| formula | symmetry | case | theory | theoretical band gap [eV] |
|---|---|---|---|---|
| Mg4SiGeO8 | P3m1 | - | hybrid DFT (HSE06) | 5.9 |
| antiperovskite Lu3AlC | Pm-3m | - | hybrid DFT (HSE06) | 0.0 |
| PtV₂S₄Se₂ | No. 12 | lattice fixed to that of PtNb₂S₄Se₂ | vdW-DF-C09 | 0.0 |
| NiGa₂Se₄ | No. 82 | - | vdW-DF2 | 0.0 |